{"formula": "gas-phase reaction HfCpCl3 + SiH(NH2)3 → HfHCpCl2 + SiCl(NH2)3", "case": "second reactant: a molecular model of a hydride on nitride; surface modeled: silicon nitride", "xc": "ωB97M-V//ωB97X-D3(BJ)", "remark": "not checked against measurements; the saddle lies below the separated products; another of the model's groups binds in the highest saddle, which may lie too low", "activation enthalpy at 298 K relative to the separated reactants on the singlet surface [kJ mol⁻¹]": 6.9}
{"formula": "gas-phase reaction Ru(CH2CHCH2)2(cod) → Ru(cyclo[CH2CH2CHCHCH2CHCHCH])(CH2CHCH2) + CH3CHCH2", "case": "cod: 1,5-cyclooctadiene", "xc": "r2SCAN+rVV10//PBE0-D3(BJ)", "remark": "the same calculation in ωB97M-V missed its lab check on main-group barriers", "enthalpy barrier at 298 K for one step [kJ mol⁻¹]": 241.1}
{"formula": "gas-phase protolysis MoH2Cp2 + HCl → MoH2CpCl + CpH", "xc": "r2SCAN-D4//ωB97X-D3(BJ)", "remark": "the same calculation in ωB97M-V missed its lab check on activation energies; the saddle lies below the separated products", "activation enthalpy at 298 K relative to the separated reactants on the singlet surface [kJ mol⁻¹]": 95.5}
{"formula": "gas-phase reaction ZnEt2 → ZnHEt + C2H4", "xc": "r2SCAN-D4//PBE0-D3(BJ)", "remark": "not checked against measurements", "one-step enthalpic barrier at 298 K [kJ mol⁻¹]": 169.8}
{"formula": "gas-phase reaction AlF₃ + HCl → AlClF₂ + HF", "xc": "PBE0-D3(BJ)//ωB97X-D3(BJ)", "remark": "the same calculation in ωB97M-V missed its lab check on activation energies; the saddle lies below the separated products", "activation enthalpy at 298 K relative to the separated reactants on the singlet surface [kJ mol⁻¹]": -34.3}
{"formula": "gas-phase reaction WO(OiPr)4 → W(O)H(OiPr)3 + Me2CO", "xc": "ωB97M-V//PBE0-D3(BJ)", "remark": "not checked against measurements", "one-step enthalpic barrier at 298 K [kJ mol⁻¹]": 172.9, "GTS − G_reactants at 298 K and 1 bar, single step [kJ mol⁻¹]": 175, "GTS − G_reactants at 500 K and 1 bar, single step [kJ mol⁻¹]": 175, "GTS − G_reactants at 700 K and 1 bar, single step [kJ mol⁻¹]": 175}
{"formula": "the gas-phase reaction CH3NH2 → CH2NH + H2", "xc": "r2SCAN+rVV10//PBE0-D3(BJ)", "remark": "the same calculation in ωB97M-V missed its lab check on main-group barriers", "enthalpy barrier at 298 K for one step [kJ mol⁻¹]": 407.0}
{"formula": "the gas-phase reaction Cr(iPr-amd)3 + H2O → Cr(OH)(iPr-amd)2 + HiPr-amd", "case": "iPr-amd: N,N'-diisopropylacetamidinato", "xc": "PBE0-D3(BJ)", "remark": "not checked against measurements; the saddle lies below the separated products; the barrier from the reactants' complex may be much higher", "single-step enthalpy of the transition state relative to separated reactants at 298 K [kJ mol⁻¹]": 48.8, "activation entropy at 298 K and 1 bar for a single step, relative to separated reactants [J/(mol K)]": -171}
{"formula": "the gas-phase reaction Ti(MeCp)(OiPr)3 → Ti(MeCp)(OH)(OiPr)2 + propene", "xc": "r2SCAN-D4//PBE0-D3(BJ)", "remark": "not checked against measurements", "one-step enthalpic barrier at 298 K [kJ mol⁻¹]": 227.7}
{"formula": "gas-phase reaction BMe2(NEtMe) → BHMe2 + MeN=CHMe", "xc": "r2SCAN-D4//PBE0-D3(BJ)", "remark": "not checked against measurements", "one-step enthalpic barrier at 298 K [kJ mol⁻¹]": 215.2}
{"formula": "gas-phase reaction GaMe3 + NH3 → GaMe2(NH2) + CH4", "xc": "PBE0-D3(BJ)", "remark": "not checked against measurements; the barrier from the reactants' complex may be much higher", "single-step enthalpy of the transition state relative to separated reactants at 298 K [kJ mol⁻¹]": 58.9, "activation entropy at 298 K and 1 bar for a single step, relative to separated reactants [J/(mol K)]": -153}
{"formula": "gas-phase oxidative addition MoCp(CO)(NO) + HCl → MoHCpCl(CO)(NO)", "xc": "CCSD(T)//ωB97X-D3(BJ) (ωB97X-V for some structures)", "remark": "the same calculation in ωB97M-V missed its lab check on activation energies; its basis overbinds saddles with such heavy atoms, so the barrier is probably too low", "activation enthalpy at 298 K relative to the separated reactants on the singlet surface [kJ mol⁻¹]": -67.0}
{"formula": "RhH(CO)₃ + SiH₂Cl₂ → RhH(SiH₂Cl)Cl(CO)₃ (gas phase, oxidative addition)", "xc": "CCSD(T)//ωB97X-D3(BJ)", "remark": "the same calculation in ωB97M-V missed its lab check on activation energies; its basis overbinds saddles with such heavy atoms, so the barrier is probably too low", "activation enthalpy at 298 K relative to the separated reactants on the singlet surface [kJ mol⁻¹]": 56.6}
{"formula": "the gas-phase reaction ZrH4 + H2O → ZrH3(OH) + H2", "xc": "ωB97M-V//PBE0-D3(BJ)", "remark": "not checked against measurements; the reactants first form a complex; the barrier from the reactants' complex may be much higher", "single-step enthalpy of the transition state relative to separated reactants at 298 K [kJ mol⁻¹]": -53.8, "one-step Gibbs free energy barrier at 298 K and 1 bar relative to the separated reactants [kJ mol⁻¹]": -18, "one-step Gibbs free energy barrier at 500 K and 1 bar relative to the separated reactants [kJ mol⁻¹]": 6, "one-step Gibbs free energy barrier at 700 K and 1 bar relative to the separated reactants [kJ mol⁻¹]": 31}
{"formula": "gas-phase reaction Ga(OMe)3 → GaH(OMe)2 + HCHO", "xc": "CCSD(T)//PBE0-D3(BJ)", "remark": "not checked against measurements", "one-step enthalpic barrier at 298 K [kJ mol⁻¹]": 173.6}
{"formula": "gas-phase reaction Al(CH3CH(CH3)O)(CH3)2 + Si(O)(OSiH3)3 → Al(CH3CH(CH2)O)(CH3)2 + Si(OH)(OSiH3)3", "case": "second reactant: a molecular model of a non-bridging oxygen, which is an Si-O radical; surface modeled: silica", "xc": "ωB97M-V//ωB97X-D3(BJ)", "remark": "not checked against measurements; the saddle lies below the separated products", "enthalpy of activation at 298 K (doublet pathway, from separated reactants) [kJ mol⁻¹]": -118.2}
{"formula": "gas-phase reaction AlH(CH₃)₂ + N₂H₄ → AlH(NH₂NH)(CH₃) + CH₄", "xc": "ωB97M-V//ωB97X-D3(BJ)", "remark": "this method missed its lab check on activation energies", "activation enthalpy at 298 K relative to the separated reactants on the singlet surface [kJ mol⁻¹]": 16.2}
{"formula": "gas-phase reaction CH3C(CH2)OH → CH3CCH + H2O", "xc": "ωB97M-V//PBE0-D3(BJ)", "remark": "this method missed its lab check on main-group barriers", "enthalpy barrier at 298 K for one step [kJ mol⁻¹]": 326.3}
{"formula": "the gas-phase protolysis Ru(C2H5)Cp(CO)2 + CH3OH → Ru(CH3O)Cp(CO)2 + C2H6", "xc": "ωB97M-V//ωB97X-D3(BJ)", "remark": "this method missed its lab check on activation energies", "activation enthalpy at 298 K relative to the separated reactants on the singlet surface [kJ mol⁻¹]": 208.8}
{"formula": "gas-phase reaction Ge(OMe)4 + NH3 → Ge(NH2)(OMe)3 + MeOH", "xc": "r2SCAN-D4//PBE0-D3(BJ)", "remark": "not checked against measurements; the barrier from the reactants' complex may be much higher", "single-step enthalpy of the transition state relative to separated reactants at 298 K [kJ mol⁻¹]": 53.7}
{"formula": "gas-phase reaction Te(NiPr2)2 → Te(NHiPr)(NiPr2) + propene", "xc": "ωB97M-V//PBE0-D3(BJ)", "remark": "not checked against measurements", "one-step enthalpic barrier at 298 K [kJ mol⁻¹]": 267.3, "GTS − G_reactants at 298 K and 1 bar, single step [kJ mol⁻¹]": 270, "GTS − G_reactants at 500 K and 1 bar, single step [kJ mol⁻¹]": 270, "GTS − G_reactants at 700 K and 1 bar, single step [kJ mol⁻¹]": 270}
{"formula": "gas-phase insertion MoH2Cp2 + SiH2 → MoH(SiH3)Cp2", "xc": "r2SCAN-D4//ωB97X-D3(BJ)", "remark": "the same calculation in ωB97M-V missed its lab check on activation energies", "activation enthalpy at 298 K relative to the separated reactants on the singlet surface [kJ mol⁻¹]": -106.5}
{"formula": "abstraction reaction MoO₂Br₂ + CH₃ → MoO₂Br + CH₃Br in the gas phase", "xc": "ωB97M-V//ωB97X-D3(BJ)", "remark": "this method missed its lab check on activation energies", "enthalpy of activation at 298 K (doublet pathway, from separated reactants) [kJ mol⁻¹]": 44.9}
{"formula": "gas-phase reaction Zr(NEt2)4 → Zr(NHEt)(NEt2)3 + C2H4", "xc": "r2SCAN-D4//PBE0-D3(BJ)", "remark": "not checked against measurements", "one-step enthalpic barrier at 298 K [kJ mol⁻¹]": 249.3}
{"formula": "gas-phase reaction Y(OMe)3 + NH3 → Y(NH2)(OMe)2 + MeOH", "xc": "ωB97M-V", "remark": "not checked against measurements; the saddle lies below the separated products; the reactants first form a complex; the barrier from the reactants' complex may be much higher", "single-step enthalpy of the transition state relative to separated reactants at 298 K [kJ mol⁻¹]": -26.3, "one-step Gibbs free energy barrier at 298 K and 1 bar relative to the separated reactants [kJ mol⁻¹]": 24, "one-step Gibbs free energy barrier at 500 K and 1 bar relative to the separated reactants [kJ mol⁻¹]": 59, "one-step Gibbs free energy barrier at 700 K and 1 bar relative to the separated reactants [kJ mol⁻¹]": 94, "activation entropy at 298 K and 1 bar for a single step, relative to separated reactants [J/(mol K)]": -169}
{"formula": "gas-phase reaction AlBr3 + HF → AlFBr2 + HBr", "xc": "ωB97M(2)//PBE0-D3(BJ)", "remark": "not checked against measurements; the saddle lies below the separated products; the reactants first form a complex; the barrier from the reactants' complex may be much higher", "single-step enthalpy of the transition state relative to separated reactants at 298 K [kJ mol⁻¹]": -30.1}
{"formula": "the gas-phase addition VOCl3 + H2O → V(OH)2Cl3", "xc": "PBE0-D3(BJ)//ωB97X-D3(BJ)", "remark": "not checked against measurements", "activation enthalpy at 298 K relative to the separated reactants on the singlet surface [kJ mol⁻¹]": 123.8}
{"formula": "reaction of AlH(CH₃)₂ with SiH₄ to form AlH(SiH₃)(CH₃) and CH₄ in the gas phase", "xc": "ωB97M-V//ωB97X-D3(BJ)", "remark": "not checked against measurements", "activation enthalpy at 298 K relative to the separated reactants on the singlet surface [kJ mol⁻¹]": 135.8}
{"formula": "the gas-phase abstraction ZrCl4 + SiCl3 → ZrCl3 + SiCl4", "xc": "ωB97M-V//ωB97X-D3(BJ)", "remark": "this method missed its lab check on activation energies", "enthalpy of activation at 298 K (doublet pathway, from separated reactants) [kJ mol⁻¹]": 20.3}
{"formula": "gas-phase reaction IrO2 → Ir + O2", "xc": "PBE0-D3(BJ)", "remark": "the same calculation in ωB97M-V missed its lab check on main-group barriers", "enthalpy barrier at 298 K for one step [kJ mol⁻¹]": 438.5, "entropy of activation at 298 K and 1 bar for a single step [J/(mol K)]": 6}
{"formula": "gas-phase silylation Cu(acac)2 + SiH4 → Cu(SiH3)(acac) + Hacac", "case": "Hacac: acetylacetone (enol), acac: acetylacetonate", "xc": "PW6B95-D3(BJ)//ωB97X-D3(BJ)", "remark": "not checked against measurements", "enthalpy of activation at 298 K (doublet pathway, from separated reactants) [kJ mol⁻¹]": 145.5}
{"formula": "the gas-phase reaction Te(tBu)2 + H2O → Te(tBu)(OH) + isobutane", "xc": "PBE0-D3(BJ)", "remark": "not checked against measurements; the barrier from the reactants' complex may be much higher", "single-step enthalpy of the transition state relative to separated reactants at 298 K [kJ mol⁻¹]": 221.7, "activation entropy at 298 K and 1 bar for a single step, relative to separated reactants [J/(mol K)]": -136}